{"compound": "MoTe2 (molybdenum ditelluride)", "system": "atomically thin sheet, +4.5% in-plane uniaxial strain perpendicular to the shortest lattice vector, other dimensions fixed", "method": "r²SCAN", "calculated minimum direct band gap [eV]": 0.941}
{"compound": "MgCd2ZnS4", "space_group": "Pmmm", "system": "P = 9 GPa", "method": "HSE", "calculated minimum direct band gap [eV]": 1.403}